YRhPtSi2 (I-4m2), neutral O interstitial, 25-atom cell by BEEF-vdW → average DOS within approximately ±0.4 eV of the Fermi level 0.507 states/eV per atom